Calculated properties

zinc-blende GaAs [F-43m], interstitial B, charge -1; DFT-HSE06 (remark: from a small supercell, whose images affect the defect strongly); d(B–Ga) to the closest Ga atom 1.99 Å; bond-stretching force constant k between B and its nearest Ga neighbor 12.5 eV/Å²; boron–arsenic distance for the 2 closest arsenic neighbors 2.06 Å; B–As stretching force constant for the 2 nearest As neighbors 8.3 eV/Å²; B–Ga distance to the 2nd nearest Ga atom 2.14 Å; B–Ga stretching force constant for the 2nd nearest Ga atom 6.5 eV/Å²